Simulation summary

crystal  symmetry  system  theory  remark  result
gas-phase insertion reaction of SiF2 with SiHCl3 giving SiHF2SiCl3  -  -  transition-state theory with Eckart tunneling on PW6B95-D3(BJ)//ωB97X-D3(BJ)  the same calculation in ωB97M-V missed its lab check on rates; may be far slower at low pressure  log10 of the rate constant in cm³ molecule⁻¹ s⁻¹ (100 °C, high-pressure limit) -30.0; log10 of the rate constant in cm³ molecule⁻¹ s⁻¹ (200 °C, high-pressure limit) -26.7; log10 of the rate constant in cm³ molecule⁻¹ s⁻¹ (300 °C, high-pressure limit) -24.5; log10 of the rate constant in cm³ molecule⁻¹ s⁻¹ (400 °C, high-pressure limit) -22.9
alpha-quartz GeO2  P3121  F on O's site, charge -1, atom: Ge with 3 O at 1.79 to 1.86 Å, 1 F at 1.88 Å and 1 Ge at 2.48 Å, 1.3 Å from the defect  r2SCAN ΔSCF  such values missed their lab check  core-level Ge 2p binding-energy shift (relative to the perfect crystal) -1.31 eV; initial-state part of the Ge 2p shift (relative to the perfect crystal) -0.94 eV; final-state (screening) part of the Ge 2p shift (relative to the perfect crystal) -0.37 eV